DFT results

MGGAC run on Ca4PdIn in C2/c finished: average DOS within approximately ±0.4 eV of the Fermi level = 0.575 states/eV per atom
WC run on ScPd5Ag2 in I4/mmm, (100) surface, 8.0 Å film finished: work function Φ = 4.49 eV